crystal & space group & system & functional & remark & result \\
\hline
cubic zinc monoselenide & - & Pb$_{\mathrm{Zn}}$, energetically preferred configuration in each charge state & DD-r2SCAN & not checked against measurements & isotropic principal value of the elastic dipole (positive if it expands the crystal) (charge +1, Fermi level at the valence band top) 10.2 eV \\
regular Si-Si bond with added H and F near the interface of Si4O5N2 on Si(001) & - & in the silicon, 1.0 Å away from interface 1 & DFT-r2SCAN & one site in one model; one charge is only metastable; its rebonding leaves an atom further out short of a bond; the defect moves or rebonds away from this site; the same calculation in HSE06 missed its lab check & transition level above valence band of Si (+1/0) -0.80 eV \\
quartz (silicon(IV) oxide) & P3$_{2}$21 & K$_{\mathrm{i}}$, net spin moment: 1 μB for charge 0, 0 μB for charge -1, metastable defect configuration for charge 0 & DFT-r2SCAN & one charge is never the lowest (negative U); the carrier moves to other atoms on the way, and a lower barrier may exist; such barriers missed their lab check, and real ones can be far lower & classical capture barrier from the configuration-coordinate curves (hole capture at charge -1) 1.68 eV; Marcus capture barrier (hole capture at charge -1) 0.75 eV \\
β-trisilicon tetranitride & - & Fe$_{\mathrm{i}}$, uncharged, 2 unpaired e⁻ & DFT-r2SCAN & rough, as an atom is too loosely held to be harmonic & stretching force constant between Fe and N (the 6 nearest N) 0.7 eV/Å² \\
the reaction Nb(CH3)3Cl2* → Nb(CH3)3Cl* + Cl* on Si-terminated NbSi2(10-12) precovered with 5.2 I per nm² & - & 1.53 nm² cell & RPBE//rev-vdW-DF2 & the surface itself rearranges; the layer rearranges into a higher form than its reference, and a lower one may exist; the reactant is unbound in this method, so this means little & activation barrier from the adsorbed reactant 3.73 eV \\
aqueous cleavage of the Ga-O bond of Ga(OH)2(H2O)-OZn(OH)(H2O)2 (a cluster model of an oxide of In, Ga, Zn or Sn, such as IGZO or ITO) by acid hydrolysis with H3O⁺ & - & hydrolytic pathway, 1 M etchant, 3 added explicit waters & LC-ωPBE-D3(BJ)/SMD//B3LYP-D4 & this method missed its lab check; the change with temperature is unreliable; the metal has fewer neighbors than in many solids, so may react far more easily than its film; the metal may hold too few waters; ωB97M-V's barriers on metals are below measured ones; forms with a further bridge, which can be much lower, were left out & log10 of the Eyring rate per bond in s⁻¹ (80 °C, 1 mol/L of etchant) 2.2; log10 of the Eyring rate per bond in s⁻¹ (160 °C, 1 mol/L of etchant) 4.1 \\
amorphous InGaO_x (In/Ga = 3/1) & - & O atom (neighbours In at 2.05 Å (which has 4 O), In at 2.12 Å (6 O), In at 2.15 Å (6 O); 2.65 Å from the defect) at interstitial H (charge -1; as H on metal; nearest metals In at 2.0 Å, In at 2.1 Å, In at 2.1 Å, In at 2.4 Å and In at 4.0 Å) & DFT-r2SCAN & such values missed their lab check; a learned potential made the glass; usually not the lowest form at this charge & quadrupole coupling C_Q of ¹⁷O -1.48 MHz; field-gradient asymmetry η 0.58 \\
bare Mo(110) & - & band of the symmetric C-H stretch of CH3 bonded to In (one mode per cell) at the reacting site after the step InMe3 → InMe2* + Me*, 1.1 nm² cell & DFT-PBEsol & the product may have lower forms & mean length of the stretching bonds 1.100 Å \\
reaction Pt(CH3)3(Cp)* → Pt(CH2)(CH3)2(Cp)* + H* on Pt(111) & - & - & harmonic transition-state theory on rev-vdW-DF2 & this method missed its lab check on barriers & log10 of the forward rate constant in s⁻¹ (200 °C) 4.6; log10 of the forward rate constant in s⁻¹ (300 °C) 6.0; log10 of the forward rate constant in s⁻¹ (400 °C) 7.0; log10 of the reaction probability per collision from the gas (300 °C) -1.1 \\
zincblende boron monophosphide & F$\bar{4}$3m & Mn$_{\mathrm{i}}$ & DFT-HSE06 & - & distance from the Mn atom to its nearest neighbour, B (charge +2) 2.06 Å; distance from the Mn atom to its nearest neighbour, B (charge +1) 2.04 Å; distance from the Mn atom to its nearest neighbour, B (charge 0) 2.01 Å; distance from the Mn atom to its nearest neighbour, B (charge -1) 2.01 Å \\
OH/H$_{2}$O-terminated AlN(0001) (3:1, one ligand on every top Al) after HF adsorption at 6.0 nm⁻² & - & A = 1.00 nm² per surface cell & r2SCAN+rVV10 & a rebuilt layer, which a real surface needn't reach; from a provisional projection; the polar slab has an unscreened field; the starting surface has a lower form & mean ICOHP of the intact back bonds to Al before the modification (surface N bonded to 1 H of the added atoms) -5.74 eV; mean ICOHP of the intact back bonds to Al after the modification (surface N bonded to 1 H of the added atoms) -5.59 eV \\
substitutional N on the O site near the interface of Al$_{2}$O$_{3}$ on Al$_{0.25}$Ga$_{0.75}$N(0001) & - & amorphous Al$_{2}$O$_{3}$ on Al$_{0.25}$Ga$_{0.75}$N(0001) (Ga face), interface no. 1, 4.7 Å from the interface into the Al$_{2}$O$_{3}$, site with 3 Al nearest neighbours & DFT-HSE06 & one site in one model; shallow levels aren't counted; includes a wider rearrangement of the stack & stable charge with the Fermi level at the VBM of Al0.25Ga0.75N 2 e; stable charge with the Fermi level at the CBM of Al0.25Ga0.75N -1 e \\
reaction IrCp(CO)2* → IrCp(CO)* + CO* on Ir(111) precovered with 5.6 NH per nm² & - & lateral cell area: 1.61 nm² & RPBE//rev-vdW-DF2 & the layer has a lower arrangement that the search missed; counts from the reactant's rearranged layer; the top may be too high, as its layer is in a higher form than the reactant's; the search may have missed a lower arrangement of the layer; it binds differently on the clean surface & energy of the transition state less that on the clean surface, both relative to the gas 1.67 eV \\
gaseous AlMe2(OH2) & - & name: aquadimethylaluminium & binary-encounter-Bethe (BEB) theory on G0W0 levels//ωB97X-D3(BJ) & not checked against measurements & total electron-impact ionization cross section at 8 eV 0.517 Å²; total electron-impact ionization cross section at 10 eV 1.13 Å²; total electron-impact ionization cross section at 12 eV 1.92 Å²; total electron-impact ionization cross section at 15 eV 3.60 Å²; total electron-impact ionization cross section at 20 eV 6.55 Å²; total electron-impact ionization cross section at 30 eV 10.4 Å² \\
the reaction Al(CH3)2ClF* → Al(CH3)2F* + Cl* on Al/Ru-terminated RuAl(110) & - & - & harmonic transition-state theory on optB88-vdW//rev-vdW-DF2 & the same calculation in rev-vdW-DF2 missed its lab check on barriers & log10 of the backward rate constant in s⁻¹ (300 °C, per site at unit coverages) 7.8 \\
baddeleyite-type hafnium(IV) oxide & - & Lu$_{\mathrm{Hf}}$–Al$_{\mathrm{Hf}}$, charge -1, spin 1/2, about C1 symmetry, nucleus: O with 3 Hf at 2.10 to 2.15 Å and 1 O at 2.18 Å, 2.18 Å from the atom with the most spin & PBEsol on HSE06 geometries & this charge is never the stable one & isotropic ¹⁷O hyperfine coupling a -48.7 MHz; axial ¹⁷O hyperfine coupling b (A∥ = a + 2b) -62.5 MHz; quadrupole coupling eQVzz/h of ¹⁷O -5.21 MHz; net spin on the atom (in its Voronoi cell) 0.393 electrons \\
adsorbed HCO on Ru(10$\bar{1}$5) bearing 1.2 preadsorbed 2,3-dimethylbutadiene (dmbd) molecules per nm² & - & 1.69 nm² cell, dmbd: 2,3-dimethylbutadiene & r2SCAN+rVV10//rev-vdW-DF2 & the same calculation in rev-vdW-DF2 missed its lab check on clean surfaces & formation energy (against CH4(g), H2O(g) and H2(g)) 0.59 eV \\
a 3-atom Re cluster on monolayer MoSe2 & - & - & r2SCAN+rVV10 & this method missed its lab check; reactions weren't searched for, so a lower one may exist & energy of a form that breaks surface bonds, relative to the lowest intact form -2.49 eV \\
amorphous InZnO_x (In/Zn = 1/2) & - & O atom (neighbours Zn at 1.99 Å (which has 4 O), Zn at 2.01 Å (4 O), Zn at 2.05 Å (4 O), In at 2.17 Å (5 O); 2.59 Å from the defect) at an O vacancy (charge +2; the missing O was bonded to 1 In and 3 Zn; nearest metals Zn at 1.9 Å, Zn at 2.3 Å, In at 2.3 Å, Zn at 2.6 Å and Zn at 2.9 Å) & r2SCAN with a full core hole & such values missed their lab check; a learned potential made the glass & shift of the onset of the O K-edge absorption (relative to the same atom without the defect) 0.04 eV; shift of the centroid of the O K-edge absorption (relative to the same atom without the defect) -0.30 eV \\
Si(CH$_{3}$)$_{2}$(CHCH$_{2}$)* dissociating to Si(CH$_{3}$)(CHCH$_{2}$)* + CH$_{3}$* on Al/Cu-terminated η2 CuAl(001) in the b < c < a axis convention & - & - & RPBE//rev-vdW-DF2 & the saddle has no imaginary mode on a rigid slab; the surface itself rearranges & activation barrier from the adsorbed reactant 1.20 eV \\
amorphous In-Ga-Zn-O (In:Ga:Zn = 2:1:3) & - & Ga atom (bonded to 4 O; 2.98 Å from the defect) at interstitial H (charge -1; as H on metal; nearest metals Zn at 1.7 Å, Ga at 1.8 Å, In at 2.6 Å, Ga at 3.0 Å and Zn at 3.0 Å) & HSE06 on r2SCAN geometries & such values missed their lab check; a learned potential made the glass; usually not the lowest form at this charge & quadrupole coupling C_Q of ⁷¹Ga 14.3 MHz \\
m-zirconium(IV) oxide & - & v$_{\mathrm{O}}$–Al$_{\mathrm{Zr}}$, charge 0, spin 1/2, on the O site with 3 Zr at a mean 2.09 Å, about C1 symmetry, nucleus: Al with 5 O at 1.84 to 2.02 Å, part of the defect, 4.39 Å from the atom with the most spin & DFT-HSE06 & - & quadrupole coupling eQVzz/h of ²⁷Al 8.98 MHz; field-gradient asymmetry η 0.16; net spin on the atom (in its Voronoi cell) 0.047 electrons; net s spin on the atom (in its PAW sphere) 0.002 electrons; net p spin on the atom (in its PAW sphere) 0.003 electrons; net d spin on the atom (in its PAW sphere) 0.001 electrons \\
alpha-calcium difluoride & - & v$_{\mathrm{Ca}}$-mediated Ga$_{\mathrm{Ca}}$ diffusion, path: the lowest for long-range travel, charge -1 & DFT-HSE06 & a rival form or path lies close; not checked against measurements & migration volume (positive if pressure raises the barrier) 8.9 Å³; slope of the migration barrier with tensile biaxial strain in the (001) plane (minimum over orientations) -116 meV/%; slope of the migration barrier with tensile biaxial strain in the (001) plane (maximum over orientations) 24 meV/%; slope of the migration barrier with tensile strain under uniaxial stress along [110] (minimum over orientations) -90 meV/%; slope of the migration barrier with tensile strain under uniaxial stress along [110] (maximum over orientations) 103 meV/% \\
interfacial Cr in the Ru(0001)/N-TiN(111) coincidence interface (N-terminated TiN) & - & interfacial solute density of one atom per 1.01 nm², 16:13 surface cells in coincidence at 13.9°, TiN side strained by 0.3% and 0.3% & DFT-r2SCAN & not checked against measurements; an idealized interface, with no sites tried inside the TiN & segregation energy from a substitutional site in bulk Ru (negative if bound) (most stable site) -1.03 eV \\